Calculated properties

At the mTASK level, a two-dimensional structure of SnGeBi4Se8 (+1% biaxial strain in its plane) (remark: doubtful) shows an ionisation energy of 5.79 eV.
At the LDA level, a two-dimensional structure of Sn4Se3Te shows an ionisation energy of 4.36 eV.
According to r²SCAN, a two-dimensional structure of BiSb3SeTe5 (+2% uniaxial strain in its plane, at right angles to a shortest lattice vector) (remark: doubtful) has an ionisation energy of 5.20 eV.
According to r²SCAN, a sheet of HfSnSSe3 has an ionisation energy of 6.27 eV.
At the GGA-PBEsol level, a sheet of CdBr2 shows an ionisation energy of 7.17 eV.
At the GGA-PBEsol level, a two-dimensional structure of Sn3S4Se2 shows an ionisation energy of 6.15 eV.
At the GGA-PBEsol level, a sheet of Sn2SeTe (-1.2% biaxial strain in its plane) shows an ionisation energy of 3.96 eV.
At the HSE06@PBE level, a two-dimensional structure of Pb2SSe (remark: doubtful) shows an ionisation energy of 4.56 eV.
According to HSE06@PBE, a two-dimensional structure of Sn2SSe3 (remark: doubtful) has an ionisation energy of 6.65 eV.
According to GGA-PBEsol, a two-dimensional structure of SnS2 has an ionisation energy of 6.75 eV.
According to GGA-PBEsol, a two-dimensional structure of Sn5CdO6 (+1.6% biaxial strain in its plane) (remark: doubtful) has an ionisation energy of 4.86 eV.
According to rSCAN, a two-dimensional structure of GaIn3Te4 (remark: doubtful) has an ionisation energy of 5.69 eV.
At the LDA level, a two-dimensional structure of SnGeS3 (+2% biaxial strain in its plane) shows an ionisation energy of 5.82 eV.
According to r²SCAN, a two-dimensional structure of MoWS3Se (remark: doubtful) has an ionisation energy of 6.06 eV.
According to vdW-DF3-opt2, a two-dimensional structure of GaB3N2P2 (+2% uniaxial strain in its plane, at right angles to a shortest lattice vector) (remark: doubtful) has an ionisation energy of 5.33 eV.